Computed values

DFT (r2SCAN) gives Sr4ZnTi3O12 (Im-3m) a bulk elastic modulus of 157 GPa.